Si, nearest-neighbor Ge_Si–H_i pair, charge 0, spin 1/2, about C3v symmetry, nucleus: Si with 4 Si at 2.34 to 2.36 Å, 8.15 Å from the atom with the most spin, mean of 3 alike
functional: PBEsol on HSE06 geometries
remark: this charge is never the stable one; probably depends on the cell's size; the isotropic part lacks core polarization
isotropic ²⁹Si hyperfine coupling a: -23.9 MHz
axial ²⁹Si hyperfine coupling b (A∥ = a + 2b): -0.57 MHz